First-principles data

CH₃NC(CH₃)O* + O* -> CH₃NC(CH₂)O* + OH* on Ru (10-11) by harmonic transition-state theory on RPBE//rev-vdW-DF2 (remark: the barrier may be too low, as DFT didn't follow the whole path) => log10 k_fwd (s⁻¹ per site, unit coverages) at 200 °C -0.1, log10 k_fwd (s⁻¹ per site, unit coverages) at 300 °C 2.1, log10 k_fwd (s⁻¹ per site, unit coverages) at 400 °C 3.6, lg(k_rev/s⁻¹) at 300 °C, site-normalised, unit coverages 5.8